Within PBEsol+D3, SrMgO2 (P3_121) is found to have an elastic Debye temperature of 411.1 K.